Computed values

Sm$_{3}$Ga$_{5}$ZrO$_{14}$ (P3), temperature: 300 / Boltzmann equation in PET-OMat, on a structure that the potential relaxed and DFT didn't / isotropic average of the lattice thermal conductivity κ$_{l}$ at 300 K from MLP-based BTE calculations 1.13 W m-1 K-1 / phonon thermal conductivity in the direction of highest conductivity at 300 K from Boltzmann transport calculations with an ML potential 1.39 W m-1 K-1 / phonon thermal conductivity κ$_{ph}$ in the direction where it is lowest, from the Boltzmann equation with an ML potential at 300 K 1.00 W m-1 K-1 / κ$_{ph}$ anisotropy ratio (max/min, 300 K, MLFF + BTE) 1.38 / Tr(κ$_{L}$)/3 of the isotope-pure crystal at 300 K from the phonon Boltzmann equation with an ML interatomic potential 1.13 W m-1 K-1 / avg. phonon linewidth/frequency (300 K, BTE, ML potential) 4.1 %
RbAgLa$_{2}$Te$_{4}$ (Cmcm), temperature: 300 / Boltzmann equation in PET-MAD, on a structure that the potential relaxed and DFT didn't / isotropic average of the lattice thermal conductivity κ$_{l}$ at 300 K from MLP-based BTE calculations 0.74 W m-1 K-1 / phonon thermal conductivity in the direction of highest conductivity at 300 K from Boltzmann transport calculations with an ML potential 1.03 W m-1 K-1 / phonon thermal conductivity κ$_{ph}$ in the direction where it is lowest, from the Boltzmann equation with an ML potential at 300 K 0.59 W m-1 K-1 / κ$_{ph}$ anisotropy ratio (max/min, 300 K, MLFF + BTE) 1.75 / Tr(κ$_{L}$)/3 of the isotope-pure crystal at 300 K from the phonon Boltzmann equation with an ML interatomic potential 0.75 W m-1 K-1 / avg. phonon linewidth/frequency (300 K, BTE, ML potential) 3.1 %
Rb$_{2}$Al$_{2}$B$_{2}$O$_{7}$ (P312), temperature: 300 / Boltzmann equation in PET-MAD, on a structure that the potential relaxed and DFT didn't / isotropic average of the lattice thermal conductivity κ$_{l}$ at 300 K from MLP-based BTE calculations 0.97 W m-1 K-1 / phonon thermal conductivity in the direction of highest conductivity at 300 K from Boltzmann transport calculations with an ML potential 1.02 W m-1 K-1 / phonon thermal conductivity κ$_{ph}$ in the direction where it is lowest, from the Boltzmann equation with an ML potential at 300 K 0.87 W m-1 K-1 / κ$_{ph}$ anisotropy ratio (max/min, 300 K, MLFF + BTE) 1.17 / Tr(κ$_{L}$)/3 of the isotope-pure crystal at 300 K from the phonon Boltzmann equation with an ML interatomic potential 0.98 W m-1 K-1 / avg. phonon linewidth/frequency (300 K, BTE, ML potential) 5.7 %
Be$_{2}$BO$_{3}$F (R32), temperature: 300 / Boltzmann equation in PET-MAD, on a structure that the potential relaxed and DFT didn't / isotropic average of the lattice thermal conductivity κ$_{l}$ at 300 K from MLP-based BTE calculations 16.48 W m-1 K-1 / phonon thermal conductivity in the direction of highest conductivity at 300 K from Boltzmann transport calculations with an ML potential 17.60 W m-1 K-1 / phonon thermal conductivity κ$_{ph}$ in the direction where it is lowest, from the Boltzmann equation with an ML potential at 300 K 15.92 W m-1 K-1 / κ$_{ph}$ anisotropy ratio (max/min, 300 K, MLFF + BTE) 1.11 / Tr(κ$_{L}$)/3 of the isotope-pure crystal at 300 K from the phonon Boltzmann equation with an ML interatomic potential 16.60 W m-1 K-1 / avg. phonon linewidth/frequency (300 K, BTE, ML potential) 1.2 %
LaZnAsO (P4/nmm), temperature: 300 / Boltzmann equation in PET-MAD (on a structure that the potential relaxed and DFT didn't) / isotropic average of the lattice thermal conductivity κ$_{l}$ at 300 K from MLP-based BTE calculations 6.20 W m-1 K-1 / phonon thermal conductivity in the direction of highest conductivity at 300 K from Boltzmann transport calculations with an ML potential 8.10 W m-1 K-1 / phonon thermal conductivity κ$_{ph}$ in the direction where it is lowest, from the Boltzmann equation with an ML potential at 300 K 2.40 W m-1 K-1 / κ$_{ph}$ anisotropy ratio (max/min, 300 K, MLFF + BTE) 3.32 / Tr(κ$_{L}$)/3 of the isotope-pure crystal at 300 K from the phonon Boltzmann equation with an ML interatomic potential 6.20 W m-1 K-1 / avg. phonon linewidth/frequency (300 K, BTE, ML potential) 2.1 %
LiBeP (P4/nmm), temperature: 300 / Boltzmann equation in PET-MAD (on a structure that the potential relaxed and DFT didn't) / isotropic average of the lattice thermal conductivity κ$_{l}$ at 300 K from MLP-based BTE calculations 7.10 W m-1 K-1 / phonon thermal conductivity in the direction of highest conductivity at 300 K from Boltzmann transport calculations with an ML potential 8.40 W m-1 K-1 / phonon thermal conductivity κ$_{ph}$ in the direction where it is lowest, from the Boltzmann equation with an ML potential at 300 K 4.50 W m-1 K-1 / κ$_{ph}$ anisotropy ratio (max/min, 300 K, MLFF + BTE) 1.89 / Tr(κ$_{L}$)/3 of the isotope-pure crystal at 300 K from the phonon Boltzmann equation with an ML interatomic potential 7.20 W m-1 K-1 / avg. phonon linewidth/frequency (300 K, BTE, ML potential) 2.5 %
NaTlSi$_{2}$O$_{5}$ (P2$_{1}$/c), temperature: 300 / Boltzmann equation in PET-MAD, on a structure that the potential relaxed and DFT didn't / isotropic average of the lattice thermal conductivity κ$_{l}$ at 300 K from MLP-based BTE calculations 1.47 W m-1 K-1 / phonon thermal conductivity in the direction of highest conductivity at 300 K from Boltzmann transport calculations with an ML potential 1.95 W m-1 K-1 / phonon thermal conductivity κ$_{ph}$ in the direction where it is lowest, from the Boltzmann equation with an ML potential at 300 K 0.63 W m-1 K-1 / κ$_{ph}$ anisotropy ratio (max/min, 300 K, MLFF + BTE) 3.08 / Tr(κ$_{L}$)/3 of the isotope-pure crystal at 300 K from the phonon Boltzmann equation with an ML interatomic potential 1.47 W m-1 K-1 / avg. phonon linewidth/frequency (300 K, BTE, ML potential) 4.7 %
La$_{4}$OsBr$_{4}$ (C2/c), temperature: 300 / Boltzmann equation in PET-MAD, on a structure that the potential relaxed and DFT didn't / isotropic average of the lattice thermal conductivity κ$_{l}$ at 300 K from MLP-based BTE calculations 0.57 W m-1 K-1 / phonon thermal conductivity in the direction of highest conductivity at 300 K from Boltzmann transport calculations with an ML potential 0.75 W m-1 K-1 / phonon thermal conductivity κ$_{ph}$ in the direction where it is lowest, from the Boltzmann equation with an ML potential at 300 K 0.47 W m-1 K-1 / κ$_{ph}$ anisotropy ratio (max/min, 300 K, MLFF + BTE) 1.59 / Tr(κ$_{L}$)/3 of the isotope-pure crystal at 300 K from the phonon Boltzmann equation with an ML interatomic potential 0.57 W m-1 K-1 / avg. phonon linewidth/frequency (300 K, BTE, ML potential) 4.3 %
Cs2NaAsO4 (P21/m), temperature: 300 / Boltzmann equation in PET-MAD, on a structure that the potential relaxed and DFT didn't / isotropic average of the lattice thermal conductivity κ$_{l}$ at 300 K from MLP-based BTE calculations 0.81 W m-1 K-1 / phonon thermal conductivity in the direction of highest conductivity at 300 K from Boltzmann transport calculations with an ML potential 0.90 W m-1 K-1 / phonon thermal conductivity κ$_{ph}$ in the direction where it is lowest, from the Boltzmann equation with an ML potential at 300 K 0.71 W m-1 K-1 / κ$_{ph}$ anisotropy ratio (max/min, 300 K, MLFF + BTE) 1.25 / Tr(κ$_{L}$)/3 of the isotope-pure crystal at 300 K from the phonon Boltzmann equation with an ML interatomic potential 0.82 W m-1 K-1 / avg. phonon linewidth/frequency (300 K, BTE, ML potential) 6.5 %
Ti$_{2}$Ru$_{3}$Sb$_{2}$ (R3m), temperature: 300 / Boltzmann equation in PET-MAD (on a structure that the potential relaxed and DFT didn't) / isotropic average of the lattice thermal conductivity κ$_{l}$ at 300 K from MLP-based BTE calculations 11.00 W m-1 K-1 / phonon thermal conductivity in the direction of highest conductivity at 300 K from Boltzmann transport calculations with an ML potential 12.10 W m-1 K-1 / phonon thermal conductivity κ$_{ph}$ in the direction where it is lowest, from the Boltzmann equation with an ML potential at 300 K 8.90 W m-1 K-1 / κ$_{ph}$ anisotropy ratio (max/min, 300 K, MLFF + BTE) 1.37 / Tr(κ$_{L}$)/3 of the isotope-pure crystal at 300 K from the phonon Boltzmann equation with an ML interatomic potential 11.50 W m-1 K-1 / avg. phonon linewidth/frequency (300 K, BTE, ML potential) 0.4 %
Rb2Li2HfSe4 (C222), temperature: 300 / Boltzmann equation in PET-MAD, on a structure that the potential relaxed and DFT didn't / isotropic average of the lattice thermal conductivity κ$_{l}$ at 300 K from MLP-based BTE calculations 0.48 W m-1 K-1 / phonon thermal conductivity in the direction of highest conductivity at 300 K from Boltzmann transport calculations with an ML potential 0.60 W m-1 K-1 / phonon thermal conductivity κ$_{ph}$ in the direction where it is lowest, from the Boltzmann equation with an ML potential at 300 K 0.33 W m-1 K-1 / κ$_{ph}$ anisotropy ratio (max/min, 300 K, MLFF + BTE) 1.80 / Tr(κ$_{L}$)/3 of the isotope-pure crystal at 300 K from the phonon Boltzmann equation with an ML interatomic potential 0.50 W m-1 K-1 / avg. phonon linewidth/frequency (300 K, BTE, ML potential) 4.9 %
ThRhSb (F$\bar{4}$3m), temperature: 300 / Boltzmann equation in PET-OMat, on a structure that the potential relaxed and DFT didn't / isotropic average of the lattice thermal conductivity κ$_{l}$ at 300 K from MLP-based BTE calculations 3.56 W m-1 K-1 / phonon thermal conductivity in the direction of highest conductivity at 300 K from Boltzmann transport calculations with an ML potential 3.56 W m-1 K-1 / phonon thermal conductivity κ$_{ph}$ in the direction where it is lowest, from the Boltzmann equation with an ML potential at 300 K 3.56 W m-1 K-1 / κ$_{ph}$ anisotropy ratio (max/min, 300 K, MLFF + BTE) 1.00 / Tr(κ$_{L}$)/3 of the isotope-pure crystal at 300 K from the phonon Boltzmann equation with an ML interatomic potential 3.57 W m-1 K-1 / avg. phonon linewidth/frequency (300 K, BTE, ML potential) 1.5 %